Calculated properties

Crystal & Space group & System & Method & Remark & Result & measured \\
\hline
coherent, periodic multilayer of rock-salt-type SrO and BaO with layers parallel to (001) & - & repeating sequence of 3 then 1 cation planes, unstressed cell & HSE06 on r2SCAN+rVV10 geometries & not checked against measurements & energy relative to 0.75 rock-salt SrO + 0.25 rock-salt BaO 58.9 meV per formula unit & - \\
the reaction CH3CHC* → CH2CHC* + H* on Co/Si-terminated CoSi(100) & - & - & harmonic transition-state theory on RPBE//rev-vdW-DF2 & - & log10 of the forward rate constant in s⁻¹ (200 °C) 5.1; log10 of the forward rate constant in s⁻¹ (300 °C) 6.3; log10 of the forward rate constant in s⁻¹ (400 °C) 7.3; log10 of the backward rate constant in s⁻¹ (300 °C, per site at unit coverages) 9.2 & - \\
GaAs & F$\bar{4}$3m & interstitial-type Frank partial dislocation, Burgers vector 1/3⟨111⟩, line along ⟨110⟩, fault plane (111), core structure: 5/7 ring, with every atom fourfold, dipole array with cores 20 Å apart & DFT-r2SCAN & not checked against measurements; the cell has little or no gap, so it may not be converged & shortest Ga-As bond (at the As core) 2.36 Å; longest Ga-As bond (at the As core) 2.61 Å; shortest As-As bond (at the As core) 2.40 Å; longest As-As bond (at the As core) 2.71 Å & - \\
hydroxylated monoclinic HfO2(-111), with 2.3 terminal OH and 2.3 bridging OH per nm² & - & C atom (in C5H13O2Si; bonded to 2 H and 2 C) of the adsorbed product of the step O-H* + Si(nPr)(OMe)3 → O-Si(nPr)(OMe)2* + MeOH, coverage 0.76 per nm² & r2SCAN ΔSCF on r2SCAN+rVV10 geometries & not checked against measurements; the product may have lower forms & core-level C 1s binding-energy shift (relative to C bonded to 2 H and 2 C in gaseous Si(nPr)(OMe)3) -0.88 eV; initial-state part of the C 1s shift (relative to C bonded to 2 H and 2 C in gaseous Si(nPr)(OMe)3) -0.01 eV; final-state (screening) part of the C 1s shift (relative to C bonded to 2 H and 2 C in gaseous Si(nPr)(OMe)3) -0.87 eV & - \\
perovskite-structured SrTiO$_{3}$ & - & (111) film, -0.5% epitaxial strain, P$\bar{1}$ structure & r2SCAN+rVV10 & not checked against measurements; its symmetry isn't settled & mean bond length of Sr 2.735 Å; shortest bond of Sr 2.623 Å; effective coordination number of Sr 11.6; largest displacement of Sr from its ideal site 0.00 Å; mean bond length of Ti 1.948 Å; shortest bond of Ti 1.946 Å & - \\
β-Ga$_{2}$O$_{3}$ & C2/m & oxygen divacancy, on O bonded to 3 Ga at 1.91 Å on average and O bonded to 3 Ga at 1.87 Å on average, magnetization 0 μB per cell at charge +2 and 1 μB per cell at charge +1 & DFT-r2SCAN & one charge is never the lowest (negative U); the host also self-traps holes; from an extrapolated curve; such barriers missed their lab check, and real ones can be far lower & Marcus capture barrier (hole capture at charge +1) 0.35 eV & - \\
solid Ru(cod)(C6H4F2) (C6H4F2 has SMILES Fc1ccc(F)cc1) & - & molecular crystal, space group P212121, 4 formula units per primitive cell & PBE0-D4//rev-vdW-DF2 & the same calculation in rev-vdW-DF2 missed its lab check on differences between like compounds & static sublimation energy (no vibrations) 90.1 kJ/mol; sublimation enthalpy at 298 K (estimated as the static energy minus 2RT) 85.2 kJ/mol; D4 dispersion part of the static sublimation energy 98.2 kJ/mol & - \\
electron-impact ion-pair formation from gas-phase AlCl3(OH2) giving AlCl2(OH2)⁺ and Cl⁻ & - & - & CCSD(T)//ωB97X-D3(BJ) & not checked against measurements & thermochemical threshold energy at 0 K 8.01 eV & - \\
amorphous In-Ga mixed oxide with a molar In-to-Ga ratio of 1:2 & - & O atom (neighbours Ga at 1.89 Å (which has 3 O), Ga at 1.93 Å (4 O), Ga at 2.09 Å (5 O), In at 2.35 Å (6 O); 3.69 Å from the defect) at an O vacancy holding one H (charge 0; as H on metal; the missing O was bonded to 2 Ga; nearest metals Ga at 1.6 Å, Ga at 1.9 Å, Ga at 2.6 Å, In at 3.2 Å and Ga at 3.5 Å) & DFT-r2SCAN & a learned potential made the glass; it may ionize in a larger cell; this form is never the stable one in HSE06 & net s spin on the atom (in its PAW sphere) 0.007 electrons; net p spin on the atom (in its PAW sphere) 0.050 electrons & - \\
gas-phase ion-pair formation e⁻ + Mo(EtCp)2H2 → Mo(EtCp)2H⁺ + H⁻ + e⁻ & - & - & r2SCAN-D4//ωB97X-D3(BJ) & not checked against measurements; a ground state's spin is unsure & thermochemical threshold energy at 0 K 7.86 eV & - \\
wurtzite ZnO & P63mc & As on O's site & DFT-HSE06 & the host's gap may be too narrow; not checked against measurements & transition level above valence band (+3/+1) 1.16 eV; transition level below conduction band (+3/+1) 1.39 eV; transition level above valence band (+1/0) 1.32 eV; transition level below conduction band (+1/0) 1.22 eV; transition level above valence band (0/-1) 1.92 eV; transition level below conduction band (0/-1) 0.62 eV & ZnO (P63mc): defect level above the valence band = 115 meV (for As, As-related acceptor, shallower of two, photoluminescence), defect level above the valence band = 119 meV (for As, acceptor activation energy) \\
alpha-quartz SiO$_{2}$ & - & osmium-for-silicon substitution, net spin moment: 3 μB for charge -1, 2 μB for charge -2, metastable defect configuration for charge -2 & DFT-r2SCAN & such energies were too low in their lab check & vertical photoionization energy (electron release from charge -2) 1.47 eV; vertical emission energy if radiative (hole capture at charge -2) 5.14 eV & - \\
an adlayer of CH3O on Si/Ti-terminated C54-TiSi2(131) (axes a < b < c) & - & 1.11 nm² cell & optB88-vdW//rev-vdW-DF2 & not checked against measurements; at best metastable in rev-vdW-DF2 & mean formation energy per adsorbate (11.8 per nm², against CH4(g), H2O(g) and H2(g)) 0.42 eV & - \\
InGaZnO$_{4}$ quenched into the amorphous state at 270 K ps⁻¹ & - & Zn atom (bonded to 4 O; 3.93 Å from the defect) (the higher in coupling of 2 such) at an O vacancy holding one H (charge +1; as H on metal; the missing O was bonded to 1 In, 1 Ga and 2 Zn; nearest metals Zn at 1.6 Å, In at 2.2 Å, Zn at 2.6 Å, Ga at 3.1 Å and In at 3.4 Å) & HSE06 on r2SCAN geometries & such values missed their lab check; a learned potential made the glass; includes a lasting rearrangement of the glass & quadrupole coupling C_Q of ⁶⁷Zn 33.8 MHz & - \\
single Ag atom on freestanding 1T-HfSe$_{2}$ monolayer with two Se vacancies at nearest sites on opposite faces & - & adsorption configuration, supercell of 46 atoms excluding the adatom & r2SCAN+rVV10 & the spin state depends on the k-mesh & highest filled level relative to the vacuum (on the atom's side) -4.82 eV; lowest empty level relative to the vacuum (on the atom's side) -4.71 eV & - \\
gas-phase dissociation Hf(NMe2)3(OEt) → Hf(NMe2)2(OEt) + NMe2 & - & - & PBE0-D3(BJ)//ωB97X-D3(BJ) & not checked against measurements & bond dissociation energy at 0 K 3.90 eV & - \\
H$_{2}$S on unterminated Si(111)-(2×2) adatom/rest-atom surface & - & undissociated, 0.65 molecules/nm² & RPA+rSE@PBEsol//r2SCAN+rVV10 & this method missed its lab check; at best metastable, as a reacted form is lower in r2SCAN+rVV10 & adsorption energy (negative if bound) -0.32 eV & - \\
gas-phase ion-pair formation e⁻ + SiF2(NHMe) → SiF2⁻ + NHMe⁺ (rearranged) + e⁻ & - & - & CCSD(T)//ωB97X-D3(BJ) & not checked against measurements & thermochemical threshold energy at 0 K 7.98 eV & - \\
amorphous Ga-Zn mixed oxide with a molar Ga-to-Zn ratio of 1:5 & - & Zn atom (bonded to 3 O and 1 H; to 4 O without the defect; 1.74 Å from the defect) at an O vacancy holding one H (charge +1; as H on metal; the missing O was bonded to 1 Ga and 3 Zn; nearest metals Zn at 1.5 Å, Zn at 2.1 Å, Zn at 2.1 Å, Ga at 2.4 Å and Zn at 3.4 Å) & HSE06 on r2SCAN geometries & such values missed their lab check; a learned potential made the glass & quadrupole coupling C_Q of ⁶⁷Zn 16.5 MHz & - \\
InP & - & yttrium-for-indium substitution, electrically neutral, 1x10^20 defects/cc & PBEsol (partly with r2SCAN force constants) + T-matrix and Boltzmann transport & the same calculation in r2SCAN missed its lab check & lattice thermal conductivity at 300 K (free paths limited by boundaries to 20 nm) 3.77 W/(m K); lattice thermal conductivity at 300 K (free paths limited by boundaries to 100 nm) 7.90 W/(m K); lattice thermal conductivity at 300 K (free paths limited by boundaries to 1000 nm) 13.8 W/(m K) & - \\
RuCl3 adsorbed on Al-terminated RuAl(100) & - & - & optB88-vdW//rev-vdW-DF2 & the same calculation in rev-vdW-DF2 missed its lab check; a bond is so stretched that an adsorbate may be little more than its pieces; some starts fell apart, so it may be short-lived & adsorption energy (negative if bound) -6.00 eV; formation energy (against Ru(s), HCl(g) and H2(g)) -3.55 eV & - \\
monoclinic (P21/c) ZrO2 with Y on 6.25% of the cation sites, compensating vacancies on 1.56% of the O sites and uncompensated vacancies on 1.56% of the O sites & - & stress-free, one quasi-random Zr30Y2O62 cell & DFT (LDA) & not checked against measurements & mean static permittivity (at fixed strain) 19.3; mean optical permittivity 5.45; lowest principal static permittivity (at fixed strain) 16.3; middle principal static permittivity (at fixed strain) 19.8; highest principal static permittivity (at fixed strain) 21.8 & - \\
a free-standing (0001) film of 3 cation layers cut from wurtzite (P63mc) GaN & - & 2×2 cell, with 1 × (N³⁻ added on the positive face and N³⁻ taken off on the negative face) per 35 Å² cell & r2SCAN on r2SCAN+rVV10 geometries & not checked against measurements; unsure, as the film's gap is nearly or fully closed in r2SCAN+rVV10 & surface energy (mean of both faces) 2.77 J/m²; energy relative to the bulk wurtzite (P63mc) phase 1012.1 meV per cation; vacuum level at the polarization's positive face minus that at its negative face -0.69 eV & - \\
free-standing GeO$_{2}$ in the rutile structure (P42/mnm, (001) slab, thickness = 3 cation layers) & - & clean slab with symmetry constraints & r2SCAN+rVV10 & this method missed its lab check; keeps its phase only while its symmetry is held & change from the bulk in the spacing between cation layers 1 and 2 (counted from the surface, mean of both faces) -7.2 % & - \\
Br_Si in ScSi(010) (Sc-terminated, site depth 2.1 Å) & - & axes c < a < b & RPBE on rescaled rev-vdW-DF2 geometries & the same calculation in rev-vdW-DF2 missed its lab check on pure metals & substitution energy (Br taken from gaseous HBr minus ½ H2, Si returned to solid Si) 1.63 eV; segregation energy (from the like site 5.4 Å deep, negative if this site is favored) -0.35 eV & - \\
hexagonal La2O3 & P-3m1 & Mn on La's site, net spin 1 μB at charge +3 and 2 μB at charge +2 & DFT-r2SCAN & the spin is unsure; may be a broken-symmetry spin state; one charge would lose its carrier to a band; the host also self-traps holes; such energies were too low in their lab check & vertical photoionization energy (hole release from charge +3) 0.56 eV & - \\
surface reaction Al(CH$_{3}$)$_{2}$Cl$_{2}$* → Al(CH$_{3}$)$_{2}$Cl* + Cl* on the Al-terminated γ-TiAl(110) surface & - & - & RPBE//rev-vdW-DF2 & this method puts whole depositions too far uphill & reaction energy (each species adsorbed separately) 0.20 eV & - \\
Al(CH3CH(CH2)CH3)2(EtCp) adsorbed on Al/Co-terminated CoAl(110) & - & - & rev-vdW-DF2 & this method missed its lab check; the program warned about an electronic state & adsorption energy (negative if bound) -3.07 eV; formation energy (against Al(s), CH4(g) and H2(g)) 8.97 eV & - \\
GeH(GeH$_{3}$)$_{2}$–SiH$_{3}$ + H2O (aqueous Ge–Si cleavage, SiGe cluster model) & - & direct reaction in pure water with 3 more waters included explicitly, no intermediate adduct & ωB97M-V/C-PCM//B3LYP-D4 & this method missed its lab check; the change with temperature is unreliable; ωB97M-V's barriers for Ge and SiGe are far above those from measured etch rates & log10 of the Eyring rate per bond in s⁻¹ (80 °C, in pure water) -20.7; log10 of the Eyring rate per bond in s⁻¹ (160 °C, in pure water) -15.8 & - \\
the reaction CH4* → CH3* + H* on Pt(111) & - & - & rev-vdW-DF2 & - & C-H distance in the transition state (breaking bond) 1.48 Å; magnitude of the transition state's imaginary frequency (rigid slab) 926 cm-1; net Bader charge on the adsorbate in the transition state 0.16 e; zero-point correction to the forward barrier -0.11 eV & - \\
amorphous mixed oxide of indium, gallium and zinc in the atomic proportions 2:1:3 & - & O atom (bonded to 2 In and 1 Zn; 3.54 Å from the defect) at an O vacancy (charge 0; the missing O was bonded to 1 In, 2 Ga and 1 Zn; nearest metals Ga at 1.5 Å, In at 1.9 Å, Zn at 2.0 Å, Ga at 2.4 Å and In at 3.2 Å) & DFT-r2SCAN & such values missed their lab check; a learned potential made the glass & quadrupole coupling C_Q of ¹⁷O -4.30 MHz; field-gradient asymmetry η 0.85 & - \\
gas-phase ion-pair formation e⁻ + TiCl3(OiPr) → TiCl3⁻ + OiPr⁺ (rearranged) + e⁻ & - & - & PBE0-D3(BJ)//ωB97X-D3(BJ) & not checked against measurements & thermochemical threshold energy at 0 K 7.64 eV & - \\